When the Al-F pair (Al_Si–F_C) in 4H-SiC (P63mc, hexagonal) (4H polytype, charge +2, on the C site with 4 Si at 1.89 Å and the Si site with 4 C at 1.89 to 1.90 Å, atom: F with 2 Si at 1.89 to 2.35 Å and 1 Al at 2.02 Å, part of the defect) is calculated with r2SCAN, the net Bader charge on F in the ground state is -0.94 e.